Simulation summary

PBEsol predicts that Fe3Pt2Pd3 [P-4m2] (+3% biaxial strain in the (001) plane) has a magnetization M of 1.33 Bohr magnetons per atom.
r²SCAN gives Ti2Co8NiGa [P3m1] (remark: doubtful) a magnetization M of 0.90 Bohr magnetons per atom.
PBEsol gives Fe3NiSi4 [R3] a magnetization M of 0.25 Bohr magnetons per atom.
r2SCAN+rVV10 gives Mo3TiTe8 [C2/m] (in the Zr3TiTe8 lattice) a magnetization M of 0.18 Bohr magnetons per atom.